First-principles data

Task: estimate the PBEsol on rescaled r2SCAN geometries result for a suspended (110)-oriented film, 0.47 nm in thickness, of tantalum monocarbide (TaC) [No. 225] (thickness of 3 atomic planes).
Answer: maximum atomic magnetic moment 0.14 μ_B, lowest signed atom-resolved magnetic moment (positive along the largest moment) -0.01 μ_B and net magnetic moment per 6-atom cell (sum of atomic moments) 0.27 μ_B

Q: What does PBEsol on rescaled r2SCAN geometries give for a suspended (100)-oriented film, 0.69 nm in thickness, of niobium monoarsenide (NbAs) [No. 109] (thickness of 4 atomic planes) (remark: functionals differ widely on its moments)?
A: The maximum atomic magnetic moment is 0.00 μ_B.